Simulation summary

Er-doped polar orthorhombic ZrO<sub>2</sub> (Pca2₁) with Er on 6.25% of cation sites and charge-compensating vacancies on 1.56% of O sites ((111)-oriented film at 0% epitaxial strain, biaxial, one Zr<sub>30</sub>Er<sub>2</sub>O<sub>63</sub> special quasirandom structure, uniform switching through the t-phase) was studied in DFT-r2SCAN (remark: not checked against measurements), where its polarization switching barrier equals 31.5 meV per formula unit, its energy offset of the reversed-polarization state from the starting state, without dopant migration equals 12.3 meV per formula unit and its switched charge density along c divided by two (P<sub>s</sub>) equals 46.6 μC/cm2.
adsorbed CH<sub>3</sub>CH<sub>2</sub>CH<sub>2</sub> on θ-CuAl<sub>2</sub>(101) with mixed Al/Cu termination was studied in optB88-vdW//rev-vdW-DF2 (remark: the same calculation in rev-vdW-DF2 missed its lab check), where its ΔE<sub>form</sub> (ref. CH<sub>4</sub>(g) and H<sub>2</sub>(g)) equals 1.43 eV.
Within r2SCAN-D4/SMD//B3LYP-D4 with no outer waters, the aqueous conversion of [Cd(C2O4)(OH)(H2O)2]⁻ (distorted trigonal bipyramidal, singlet, ligand bound by 2 carboxyl O) to [Cd(C2O4)(OH)(H2O)]⁻ (tetrahedral, singlet, ligand bound by 2 carboxyl O) (balanced by liquid water; ligand, in any protonation state: oxalate) (remark: not checked against measurements) is found to have a standard Gibbs energy difference (products − reactants) at 25 °C of 4.6 kJ mol⁻¹.
One impact of a neutral 25 eV Br atom on p(2×2)-reconstructed clean Si(100) with buckled dimers (incidence along the surface normal, lateral distance 1.79 Å to an Si atom at the top and 0.84 Å to an Si atom 1.4 Å below the top, slab temperature 0 K) was studied in DFT-r2SCAN (remark: not checked against measurements; a longer run might end differently; one trajectory, not a mean), where its irreversible energy change: relaxed slab with the Br and all ejecta at rest, over the untouched slab and the free projectile equals -1.44 eV.
Al substituting for Si at the coincidence interface of tetragonal MoSi<sub>2</sub>(110) with O-terminated α-quartz SiO<sub>2</sub>(0001) (area per solute 1.59 nm², supercell with 9:7 surface cells, rotation angle 19°, in-plane strains in SiO<sub>2</sub> of 4.4% and 4%) was studied in DFT-PBEsol (remark: not checked against measurements; an idealized interface, with no sites tried inside the SiO2; the partner has distorted), where its minimum segregation energy over all sites, relative to a substitutional site in bulk MoSi<sub>2</sub> (negative if bound) equals -0.90 eV.
Within DFT-r2SCAN, an O vacancy decorated with H and F near the interface of amorphous SiO<sub>2</sub> on amorphous InGaZnO<sub>4</sub> (in the amorphous SiO<sub>2</sub>, 1.6 Å away from interface 1) (remark: one site in one model; not checked against measurements) is found to have a ΔE<sub>b</sub> (positive if bound) vs. free H and F atoms, charge 0 in both initial and final states of 8.01 eV.
Within HSE06 on r2SCAN geometries, a Ga atom (neighbours O at 1.82, 1.83, 1.85 and 1.85 Å; nearest metal Ga at 2.96 Å; 2.15 Å from the defect) at an O vacancy with one H 3.4 Å away (charge 0; as H on metal; the missing O was bonded to 3 Ga; the metals nearest to the vacant site are Ga at 2.2 Å, Ga at 2.4 Å, Ga at 2.6 Å, Ga at 3.1 Å and Ga at 3.3 Å) in amorphous form of Ga<sub>2</sub>O<sub>3</sub> (remark: not checked against measurements; a learned potential made the glass; this method's Ga and In couplings were 30 to 70% too small in two measured radicals; the isotropic part lacks core polarization; this form is never the stable one in HSE06) is found to have an a<sub>iso</sub> for ⁶⁹Ga of -13.6 MHz, a smallest-magnitude ⁶⁹Ga A-tensor principal value of -13.3 MHz, an intermediate-magnitude principal value of the ⁶⁹Ga hyperfine tensor of -13.6 MHz and a ⁶⁹Ga hyperfine tensor eigenvalue of greatest magnitude of -13.8 MHz.
C on Al's site next to Ca on Al's site in α-Al2O3 (R-3c) (charge +1, spin 1/2, about C1 symmetry) was studied in PBEsol on HSE06 geometries (remark: a lower, rearranged state exists), where its total net spin on aluminum atoms equals 0.00 electrons, its total net spin on carbon atoms equals 0.00 electrons, its total net spin on calcium atoms equals 0.01 electrons and its total net spin on oxygen atoms equals 0.98 electrons.
Within PBEsol on rescaled r2SCAN geometries, S trapped at a vacancy of Si in TiSi2 (Cmcm) (the lowest of the inequivalent Si sites) (remark: not checked against measurements; includes the vacancy's move to another kind of site) is found to have a log10 of the vacancy-to-host-atom ratio at which half of the sulfur is trapped at 100 °C of -65.9, a log10 of the vacancy-to-host-atom ratio at which half of the sulfur is trapped at 400 °C of -36.7 and a log10 of the vacancy-to-host-atom ratio at which half of the sulfur is trapped at 800 °C of -23.2.
dmap adsorbed on Al/Ni-terminated NiAl(110) precovered with 6.4 O per nm² (0.94 nm² cell, dmap: 1-dimethylamino-2-propoxide) was studied in RPBE//rev-vdW-DF2 (remark: the same calculation in rev-vdW-DF2 missed its lab check on clean surfaces; the search may have missed a lower arrangement of the layer), where its formation energy ΔE<sub>f</sub> with respect to gaseous CH<sub>4</sub>, H<sub>2</sub>O, NH<sub>3</sub> and H<sub>2</sub> equals 5.08 eV and its change in adsorbate binding energy from the clean surface (positive = weakened, negative = strengthened) equals -0.47 eV.
Na incorporated on the Nb sublattice in niobium disilicide (No. 180) was studied in DFT-r2SCAN, where its q<sub>Bader</sub>(Na) equals 0.76 e, its Na site moment, m(Na) equals 0 μB, its V<sub>rel</sub> equals 5.1 Å³, its shortest sodium-silicon distance equals 2.64 Å and its shortest sodium-niobium distance equals 3.26 Å.
Within optB88-vdW//rev-vdW-DF2, *MoO<sub>2</sub>Cl<sub>2</sub> → *MoOCl<sub>2</sub> + *O on CH<sub>3</sub>*-precovered Mo(321), 7.2 CH<sub>3</sub>* nm⁻² (1.11 nm² of surface per periodic cell) (remark: the same calculation in rev-vdW-DF2 missed its lab check on clean surfaces' barriers; the saddle has no imaginary mode on a rigid slab; the layer rearranges into a higher form than its reference, and a lower one may exist; the search may have missed a lower arrangement of the layer) is found to have an apparent activation barrier, referenced to the gas-phase reactant of -3.35 eV and a coverage-induced shift of the transition-state energy from its clean-surface value, both relative to the gas phase of 2.45 eV.
An O atom (bonded to 2 In and 2 Zn; 2.59 Å from the defect) at an O vacancy with one H 2.2 Å away (charge -1; as H on metal; the missing O was bonded to 1 In and 3 Zn; the metals nearest to the vacant site are Zn at 1.6 Å, In at 1.9 Å, Zn at 2.1 Å, Zn at 2.2 Å and Zn at 3.2 Å) in amorphous In-Zn oxide (In:Zn = 1:3) was studied in DFT-r2SCAN (remark: such values missed their lab check; a learned potential made the glass; the structure isn't a minimum in HSE06; it may ionize in a larger cell; metals trap two of the electrons, and in HSE06 such forms are almost never as stable as charge +1), where its ¹⁷O quadrupolar coupling constant C_Q equals -2.63 MHz and its asymmetry η<sub>Q</sub> of the quadrupole coupling tensor equals 0.40.
Within PBEsol ΔSCF on r2SCAN+rVV10 geometries, a surface Pd atom (bonded to H and 9 Pd; level with the adsorbate-free surface's top heavy atom; one of 3 alike) beside the adsorbed product of the step NH3 → NH2* + H* (NH3 dissociates at a bond to H) on bare Pd(111) (coverage 0.95 per nm²) (remark: the product may have lower forms) is found to have a Pd 3d5/2 BE (vs. E<sub>F</sub>, one-point calibration to experiment) of 335.00 eV and a Pd 3d5/2 CLS relative to the substrate component of -0.09 eV.
Within DD-PBE0 on HSE06 geometries, Mn incorporated on the Ga sublattice neighboring In incorporated on the Ga sublattice in wurtzite gallium nitride (No. 186) (charge -1, spin 5/2, about Cs symmetry, nucleus: Ga with 4 N at 1.89 to 1.96 Å, 3.24 Å from the atom with the most spin, mean of 2 alike) (remark: the isotropic part lacks core polarization) is found to have a gallium-69 contact hyperfine constant of 11.0 MHz and a b(⁶⁹Ga) (axial hf term, A∥ = a + 2b) of 0.60 MHz.
Within rev-vdW-DF2, Ir(hfac)(CO)<sub>2</sub>* → Ir(CF<sub>3</sub>C(O)CC(CF<sub>3</sub>)O)(CO)<sub>2</sub>* + H* on Ir(111) with 11.2 Al atoms nm⁻² preadsorbed (1.61 nm² cell, hfac: hexafluoroacetylacetonate) (remark: this method missed its lab check on clean surfaces' barriers; the surface itself rearranges; the layer rearranges into a higher form than its reference, and a lower one may exist; the search may have missed a lower arrangement of the layer; only an estimate, as no saddle converged; it binds differently on the clean surface; further bonds break past the saddle) is found to have a coverage-induced shift of the transition-state energy from its clean-surface value, both relative to the gas phase of -1.58 eV.